[RPBE] aluminum indium oxide (AlIn3O6) (space group R3, No. 146): conduction-band effective mass = 0.21 m_e
[PBE] Ge3PbSi2 (11-20) surface (space group P3m1, No. 156), 4.1 Å thick film: average nearest-neighbour interatomic distance = 2.467 angstrom, slab thickness between the outermost nuclei = 3.209 angstrom, separation of the closest pair of atoms = 2.369 angstrom
[PBEsol] hexagonal diamond Si (11-20) surface, H-terminated 11.5 Å slab: E_vac − E_CBM = 3.55 eV
[HSE03] zinc manganese oxide (Zn2Mn3O8) (space group P6_3mc, No. 186), neutral oxygen vacancy (next to 2 Mn and 1 Zn), cell size N_atoms = 26: calculated maximum gap around the Fermi energy = 0.499 eV, calculated energy gap between occupied and unoccupied states = 0.436 eV, net magnetic moment of the simulation cell (spin only) = 20 μB, maximum local spin moment = 3.615 μB
[MACE-MPA-0 (machine-learned potential)] AuCuSn8 (space group C222), (010) surface, 11.6 Å film: E_surf = 0.32 J/m^2
[PBEsol] B27 SiTi (001) surface, 5.0 Å thick film (remark: doubtful: it includes the strain energy of another functional's geometry): E_surf = 2.63 J/m^2
[PW91] indium gallium antimonide (InGa2Sb3) (space group Cm, No. 8): calculated VBM–CBM gap = 0.00 eV
[PBE+D3(BJ)] Hf2SSe5Zr (space group Cm, No. 8) (remark: doubtful: the gap is so narrow that the bands may be inverted): directionally averaged hole effective mass (harmonic mean) = 0.289 m_e